| Formula | Symmetry | Functional | r²SCAN bandgap including SOC [eV] |
|---|---|---|---|
| triclinic Rb3In(IO3)6 | P-1 | r2SCAN + SOC | 3.34 |